{"compound": "a free-standing (110) film of 8 cation layers cut from cubic (Fm-3m) ZrO2", "system": "with 3 H2O taken up on each face per 36 Å² cell", "method": "r²SCAN on r²SCAN+rVV10 geometries", "remark": "not checked against measurements; the film left that phase as it relaxed, and what it became depends on the search", "slab energy in excess of the bulk crystal and free H2O at 0 K, divided by the total area of both surfaces [J/m²]": -0.663, "formation energy relative to monoclinic P21/c bulk and gas-phase H2O at 0 K [meV per cation]": -21.0}